First-principles data

SnHfO4 [#115], Sn-site vanadium, 1 in 4 by SCAN → net spin moment of the cell 1 μB, largest spin moment on one atom 0.967 μB
ordered Mg0.5Cd0.5S [#156], neutral Mg-site vacancy (V_Mg), 36-atom cell by DFT-PBE → net spin moment of the cell 1.962 μB, largest spin moment on one atom 0.207 μB
Cs4IrPtF12 [P-3m1], neutral Cs vacancy (site 2 of 2), 36-atom cell by DFT-PBE → net spin moment of the cell 3 μB, largest spin moment on one atom 0.701 μB
Li2PNO2 [Cmc21], neutral N vacancy, 48-atom cell by DFT-r2SCAN → net spin moment of the cell 1 μB, largest spin moment on one atom 0.081 μB
dolomite MgCaC2O6 [#148], C-site Ga (Ga_C), 1 in 8 by vdW-DF-C09 → net spin moment of the cell 1 μB, largest spin moment on one atom 0.199 μB
Sn2GeSiO8 [C2], Al substituting for Sn, 1 in 4 by DFT-r2SCAN → net spin moment of the cell 1 μB, largest spin moment on one atom 0.195 μB
beta-V2Mn2O7 [#12], neutral O-site vacancy (v_O) (2-fold site), 33-atom cell by DFT-PBE → net spin moment of the cell 32 μB, largest spin moment on one atom 3.765 μB
HgCsSb [#194], Sb-site Sn (Sn_Sb), 25% Sn by revPBE (remark: doubtful) → net spin moment of the cell 0.443 μB, largest spin moment on one atom 0.380 μB
In6P5As [#21], P-site Ge (Ge_P) (site 1 of 3), 10% Ge by DFT-PBEsol (remark: doubtful) → net spin moment of the cell 0.203 μB, largest spin moment on one atom 0.024 μB
ordered Sn0.2Si0.8C [#156], neutral Si-site vacancy (V_Si) (site 3 of 4), 30-atom cell by PBEsol+D3 (remark: doubtful: the moment doesn't fit the electron count, so bands are partly filled on this k-mesh) → net spin moment of the cell 1.508 μB, largest spin moment on one atom 0.614 μB
cubic In2O3, In-site Cd (Cd_In) (site 2 of 2), 1 in 16 by DFT (LDA) → net spin moment of the cell 1 μB, largest spin moment on one atom 0.117 μB
Al2NP [P3m1], O substituting for N, 1 in 9 by DFT-PBEsol (remark: doubtful) → net spin moment of the cell 0.481 μB, largest spin moment on one atom 0.050 μB